First-principles data

Formula, Space group, Case, Functional, Remark, Bulk elastic modulus [GPa], measured
BTO (BaTiO3), Pm-3m, in the unit cell of BaTaO3, PET-MAD-S 1.6 (machine-learned potential), -, 130, "unstrained BaTiO3 (cubic perovskite, Pm-3m): bulk modulus = 200 GPa"
zinc nitride (Zn3N2), Fmmm, -, PBEsol, doubtful: it relaxed to a cell whose proportions differ from the given one's by over 8%, 135, -